compound, symmetry, system, functional, QTAIM atomic charge of B in the ground state [e], change in B Bader charge relative to the perfect crystal [e]
h-BN, #194, "defect pair of substitutional carbon on the nitrogen site and substitutional magnesium on the boron site, at the measured lattice, charge 0, atom: B with 2 N at 1.42 to 1.47 Å and 1 C at 1.47 Å, 1.5 Å from the defect", r2SCAN meta-GGA, 2.13, -0.09